According to MS0, Mg5S3Te2 (Imm2) has a formation energy from the elements of -1.32 eV atom⁻¹.
At the DD-RSH-CAM level, rhombohedral Cu3 Se3 Ta1 Te1 (R3m) shows a calculated energy gap of 2.51 eV.
According to GGA-PBEsol, rhombohedral Hg1 O3 Sr2 (R-3m) has a bulk modulus K of 74 GPa.
At the GGA-PBEsol level, cubic Au1 F6 Nb1 (Fm-3m) (remark: without LO-TO splitting) shows a highest optical phonon frequency at Γ of 659 cm-1.
At the SevenNet-l3i5 (machine-learned potential) level, rhombohedral H6 Pd1 Pt1 (R-3) ((10-10) in-plane biaxial strain of -0.8%) (remark: without LO-TO splitting) shows a highest optical phonon frequency at Γ of 1567 cm-1.
According to r2SCAN-L, hexagonal ScSe (scandium monoselenide) (P6₃/mmc) has an average DOS within approximately ±0.4 eV of the Fermi level of 0.715 states/eV per atom.
At the rVV10 level, In2Ga2S3Se (Cm) shows a volume per atom of 25.7 A^3/atom.
According to GGA-PBEsol, trigonal As1 Ga1 In2 N2 (P3m1) has a Debye characteristic temperature from elastic data of 293.9 K.
At the SevenNet-l3i5 (machine-learned potential) level, cubic Al1 O6 Pb2 Ta1 (Fm-3m) ((001) in-plane biaxial strain of -1%) shows a volume per atom of 12.3 A^3/atom.
At the GGA-PBEsol level, Ga2Al2BAs5 (R3m) (+1% biaxial strain in the (10-10) plane) shows a lowest zone-center optical phonon frequency (negative if imaginary) of 44.15 cm-1.
At the HSE06 hybrid DFT level, tetragonal Au1 Ti3 Zn2 (P4mm) shows a formation energy from the elements of -0.23 eV atom⁻¹.
At the PBEsol+SOC level, cubic F3 In1 V1 (Pm-3m) ((111) in-plane biaxial strain of -3%) shows a max. atomic spin moment m_s of 2.580 Bohr magnetons and a magnitude of the largest atomic orbital magnetic moment of 0.037 Bohr magnetons.
According to HSE06 hybrid DFT, PtAl4Sn (P4/mmm) has a second-order elastic constant C33 of 139.2 GPa, a second-order elastic constant C44 of 46.31 GPa, a Poisson's ratio (Voigt–Reuss–Hill average) of 0.313, a polycrystalline P-wave velocity of 4.963 km s⁻¹, a transverse wave speed c_T in a polycrystalline solid of 2.587 km s⁻¹ and a Debye characteristic temperature from elastic data of 318.9 K.
According to GGA-PBEsol, orthorhombic Ca1 Mg1 O6 Pd2 (Amm2) has a bulk modulus K of 151 GPa.
At the PET-MAD-S 1.6 (machine-learned potential) level, RbBaHgBi (F-43m) (remark: without LO-TO splitting) shows a highest optical phonon frequency at Γ of 88 cm-1.
At the Stillinger-Weber (force field) level, rhombohedral ordered Zn₀.₂₅Hg₀.₇₅S₀.₇₅Se₀.₂₅ (R3m) (remark: without LO-TO splitting) shows a highest optical phonon frequency at Γ of 440 cm-1.
At the GGA-PBEsol level, BeZn4SeTe4 (Imm2) (+1.5% biaxial strain in the (100) plane) shows a lowest zone-center optical phonon frequency (negative if imaginary) of 44.22 cm-1.
According to r2SCAN meta-GGA, monoclinic ordered CuBS₀.₅TeSe₀.₅ (C2) has a lowest zone-center optical phonon frequency (negative if imaginary) of 61.76 cm-1.
According to optB88-vdW, monoclinic ordered In₀.₅Ga₀.₅SbSeTe₂ (Pm) (remark: doubtful: it includes the strain energy of another functional's geometry) has an energy of mixing ΔE_mix (reference states: InSbSeTe₂ and GaSbSeTe₂, both in space group R3m) of 13.11 meV/atom.
At the DFT-LDA level, cubic Cd1 Cl6 Cs2 Sr1 (Fm-3m) shows a calculated energy gap of 4.26 eV.
At the r2SCAN meta-GGA level, orthorhombic ordered Ga₀.₅In₀.₅As₀.₅Sb₀.₅ (Pmm2) shows a volume per atom of 28.7 A^3/atom.
According to mBEEF, AlBP2 (P3m1) (at 2.5 GPa) has a calculated E_g (direct) of 1.829 eV.
According to AM05, tetragonal Br2 Cl4 Cs2 Hf1 (I4/mmm) (remark: doubtful: it includes the strain energy of another functional's geometry) has a formation energy from the elements of -1.91 eV atom⁻¹.
According to DFT-LDA, monoclinic Cd2 Mg1 S1 Te2 (C2) (remark: doubtful) has a volume per atom of 26.8 A^3/atom.